r²SCAN predicts that hexagonal Sc2NiAl3 (P63/mmc, no. 194) has a magnitude of the Al quadrupole coupling constant of 3.79 MHz and a highest zero-field quadrupole resonance frequency of the Al nuclei of 1.10 MHz.
r²SCAN predicts that tetragonal V4WFe (P4/mmm, no. 123) has a ΔH_f of -0.08 eV atom⁻¹.
r2SCAN+U shifted to the HSE06 gap gives NaNiF3 (Cmcm) a long-wavelength refractive index of 1.48, an electronic contribution to the dielectric constant of 2.20, a n(589 nm) of 1.49, a Δn (long-wavelength limit) of 0.015, a birefringence at 589 nm of 0.016 and an Abbe coefficient of 75. In experiments on NaNiF3 (Pnma), the refractive index is 1.462 (at 589 nm).
HSE06 gives rhombohedral Y3Mg2TiS8 (R-3m, no. 166) a computed E_g^dir of 2.36 eV.
r²SCAN predicts that LaPd7Bi2 (I4/mmm) has an absorption cross section per particle volume (C_abs/V) for a small sphere immersed in water, 400 to 700 nm of 15 μm²/μm³ and an absorption cross section per particle volume (C_abs/V) for a small sphere immersed in water, 700 to 1350 nm of 6.0 μm²/μm³.
r2SCAN+rVV10 predicts that Ba2AuSb3 (Fmmm) has an occupation n_5p per Ba atom of 6.0, a Ba 5p-band center vs. E_F (occupied states) of -13.92 eV, an occupation n_5d per Au atom of 9.7, an Au 5d-band center vs. E_F (occupied states) of -4.84 eV, an occupation n_5s per Sb atom of 1.8 and a Sb 5s-band center vs. E_F (occupied states) of -9.30 eV.
r²SCAN gives monoclinic Y2ScHfAs4 (P2/m, no. 10) an unscreened Drude plasma energy of 4.02 eV, a minimum unscreened ħω_p over polarizations of 3.97 eV, an energy of the lowest plasmon mode of 17.34 eV, a solar-weighted absorptance of an optically thick sample of 60 %, a luminous transmittance T_lum for a 10 nm thin film of 36 % and a hyperbolic bandwidth of 0.00 eV.
r2SCAN+rVV10 predicts that monoclinic RbLiPbO2 (C2/m, no. 12) has an occupation n_4p per Rb atom of 5.9, a VBM-referenced center of mass of the occupied Rb 4p partial DOS of -10.12 eV, an occupation n_6s per Pb atom of 1.6, a VBM-referenced center of mass of the occupied Pb 6s partial DOS of -6.10 eV, an occupation n_6p per Pb atom of 1.4 and a VBM-referenced center of mass of the occupied Pb 6p partial DOS of -1.95 eV.
r2SCAN+rVV10 shifted to the HSE06 gap predicts that monoclinic C12H8Cl2N4Ni (P21/c, no. 14) has a lowest photon energy with direct absorption coefficient α_dir ≥ 1 μm⁻¹ of 3.63 eV, a computed absorption onset energy minus bandgap of 0.33 eV, a lowest photon energy with direct absorption coefficient α_dir ≥ 10 μm⁻¹ of 5.05 eV, an α_dir(589 nm) of 0.00 per μm and an ideal solar cell efficiency for a 0.5 μm thick absorber with direct absorption only of 0.7 %.
r²SCAN gives trigonal NiAuGe2 (P-3m1, no. 164) an absorption cross section per particle volume (C_abs/V) for a small sphere immersed in water, 400 to 700 nm of 16 μm²/μm³ and an absorption cross section per particle volume (C_abs/V) for a small sphere immersed in water, 700 to 1350 nm of 3.5 μm²/μm³.
r2SCAN+U predicts that trigonal Ag2FeGaO4 (P-3m1, no. 164) has a V_zz at the Ag nucleus of -17.8 ×10²¹ V/m², an EFG asymmetry parameter η at the Ag site of 0.00, a V_zz at the Fe nucleus of 2.96 ×10²¹ V/m², an EFG asymmetry parameter η at the Fe site of 0.03, a V_zz at the Ga nucleus of 3.47 ×10²¹ V/m² and an EFG asymmetry parameter η at the Ga site of 0.02.
r2SCAN+U gives orthorhombic CuNi3O6 (Cmmm, no. 65) an interband ε_2 averaged over 800–2500 nm of 16.